Formula & Case & Theory & Remark & Result \\
\hline
gaseous CrO2(NEtMe)2⁻ & doublet, anion of: bis(ethylmethylamido)dioxochromium & ωB97X-D3(BJ) & - & Cr–O distance (center to ligand) 1.597 Å; Cr–N distance (center to ligand) 1.887 Å; θ(N–Cr–N) 98 degrees; min ∠N-Cr-O 108 degrees; maximum N-Cr-O angle 111 degrees; θ(O–Cr–O) 119 degrees \\
amorphous HfO$_{2}$ film on amorphous InGaZnO$_{4}$ & Hf atom (bonded to 6 O at 2.00 to 2.20 Å; 2.5 Å from the defect's centre; 4.9 Å into the amorphous HfO2 from the interface) at an O vacancy (charge +2; 3.3 Å into the amorphous HfO2 from the interface) in a stack & HSE06 ΔSCF & atoms' shifts narrowly missed their lab check; one small model of the interface; the frozen core made Hf's shifts 21% too large in test molecules & Hf 4f chemical shift from the average binding energy in the bulk-like region of the amorphous HfO$_{2}$ in the absence of the defect 0.36 eV \\